Computed values

| Formula | Symmetry | Theory | Remark | Result |
|---|---|---|---|---|
| HfTa2Si2 | No. 127 | PET-MAD-S 1.6 (machine-learned potential) | - | elastic modulus C44 108.8 GPa; polycrystalline Poisson's ratio ν (Hill average) 0.220; isotropic aggregate VP 5.096 km s⁻¹; vt (polycrystal) 3.055 km s⁻¹; Debye characteristic temperature from elastic data 397.4 K |
| FeGa2Al6 | No. 189 | SevenNet-l3i5 (machine-learned potential) | - | elastic modulus C44 10.63 GPa; polycrystalline Poisson's ratio ν (Hill average) 0.423; isotropic aggregate VP 4.566 km s⁻¹; vt (polycrystal) 1.667 km s⁻¹; Debye characteristic temperature from elastic data 225.1 K |
| Y4CSn2 | No. 139 | SevenNet-l3i5 (machine-learned potential) | - | elastic modulus C44 11.57 GPa; polycrystalline Poisson's ratio ν (Hill average) 0.334; isotropic aggregate VP 4.221 km s⁻¹; vt (polycrystal) 2.106 km s⁻¹; Debye characteristic temperature from elastic data 236.4 K |
| Sr2Zn6In | P-3m1 | SevenNet-l3i5 (machine-learned potential) | - | elastic modulus C44 17.12 GPa; polycrystalline Poisson's ratio ν (Hill average) 0.382; isotropic aggregate VP 3.063 km s⁻¹; vt (polycrystal) 1.338 km s⁻¹; Debye characteristic temperature from elastic data 160.5 K |
| SrLaCu2As2 | No. 164 | PET-MAD-S 1.6 (machine-learned potential) | - | elastic modulus C44 39.21 GPa; polycrystalline Poisson's ratio ν (Hill average) 0.238; isotropic aggregate VP 4.407 km s⁻¹; vt (polycrystal) 2.583 km s⁻¹; Debye characteristic temperature from elastic data 304.9 K |
| YHBrI | No. 160 | PET-OMat-S+D3(BJ) (machine-learned potential) | - | elastic modulus C44 6.36 GPa; polycrystalline Poisson's ratio ν (Hill average) 0.255 |
| CdAt2 | No. 166 | PET-MAD-S 1.6+D3(BJ) (machine-learned potential) | - | elastic modulus C44 8.78 GPa; polycrystalline Poisson's ratio ν (Hill average) 0.284 |
| RbCrSe2 | No. 160 | PBEsol | - | elastic modulus C44 27.17 GPa; largest on-site spin moment 2.984 μ_B; polycrystalline Poisson's ratio ν (Hill average) 0.257; isotropic aggregate VP 4.102 km s⁻¹; vt (polycrystal) 2.344 km s⁻¹; Debye characteristic temperature from elastic data 269.4 K |
| AlB2P2Sb | P3m1 | HSE06 | - | elastic modulus C44 72.20 GPa; polycrystalline Poisson's ratio ν (Hill average) 0.203; isotropic aggregate VP 7.575 km s⁻¹; vt (polycrystal) 4.623 km s⁻¹; Debye characteristic temperature from elastic data 595.2 K |
| TlAlPo2 | No. 140 | PET-MAD-S 1.6 (machine-learned potential) | - | elastic modulus C44 12.57 GPa; polycrystalline Poisson's ratio ν (Hill average) 0.289; isotropic aggregate VP 2.214 km s⁻¹; vt (polycrystal) 1.206 km s⁻¹; Debye characteristic temperature from elastic data 122.8 K |
| IrRh4In5 | No. 123 | MACE-MPA-0 (machine-learned potential) | - | elastic modulus C44 77.14 GPa; polycrystalline Poisson's ratio ν (Hill average) 0.361; isotropic aggregate VP 4.267 km s⁻¹; vt (polycrystal) 1.989 km s⁻¹; Debye characteristic temperature from elastic data 259.3 K |
| RhNiCu2 | No. 166 | PET-OMat-S (machine-learned potential) | - | elastic modulus C44 61.70 GPa; polycrystalline Poisson's ratio ν (Hill average) 0.315; isotropic aggregate VP 5.343 km s⁻¹; vt (polycrystal) 2.775 km s⁻¹; Debye characteristic temperature from elastic data 400.7 K |
| Co2Pd3 | No. 166 | SevenNet-l3i5 (machine-learned potential) | - | elastic modulus C44 51.69 GPa; polycrystalline Poisson's ratio ν (Hill average) 0.330; isotropic aggregate VP 4.762 km s⁻¹; vt (polycrystal) 2.399 km s⁻¹; Debye characteristic temperature from elastic data 333.9 K |
| Cs2K2CdP2 | No. 166 | SevenNet-l3i5 (machine-learned potential) | - | elastic modulus C44 6.13 GPa; polycrystalline Poisson's ratio ν (Hill average) 0.316; isotropic aggregate VP 2.686 km s⁻¹; vt (polycrystal) 1.392 km s⁻¹; Debye characteristic temperature from elastic data 133.3 K |
| Ti2CoCu | No. 99 | SevenNet-l3i5 (machine-learned potential) | doubtful: it relaxed to a cell whose proportions differ from the given one's by over 8% | elastic modulus C44 65.92 GPa; polycrystalline Poisson's ratio ν (Hill average) 0.371; isotropic aggregate VP 6.456 km s⁻¹; vt (polycrystal) 2.922 km s⁻¹; Debye characteristic temperature from elastic data 408.4 K |
| Fe2CoPt3 | No. 123 | MACE-MPA-0 (machine-learned potential) | - | elastic modulus C44 115.7 GPa; polycrystalline Poisson's ratio ν (Hill average) 0.308 |